## β-Sn (I41/amd), (100) surface
r²SCAN+rVV10 results
WF: 4.24 eV
lab value: work function = 4.4 eV ((100) face)